DFT results

crystal, case, method, remark, "surface binding energy of the solute relative to a substitutional site in bulk Ru, negative for binding, at the most stable site on either fracture surface [eV]"
Ta at the (101̄2)[12̄10] symmetric tilt grain boundary of hcp Ru, one solute atom per 0.69 nm², r2SCAN, not checked against measurements, -0.44